DFT results

aqueous half-reaction [MoO2F2(H2O)2] + H⁺ + e⁻ ⇌ [MoOF2(OH)(H2O)2] / PBE0-D3(BJ)/SMD//B3LYP-D4 with 12 explicit outer waters (remark: the method's mean absolute error on like measurements is 0.19 V) / standard reduction potential vs SHE 0.38 V
the aqueous half-reaction [MoO2F3(OH)]²⁻ + H⁺ + e⁻ ⇌ [MoOF3(OH)2]²⁻ / PBE0-D3(BJ)/SMD//B3LYP-D4 with 12 explicit outer waters (remark: the method's mean absolute error on like measurements is 0.19 V) / standard reduction potential vs SHE 0.20 V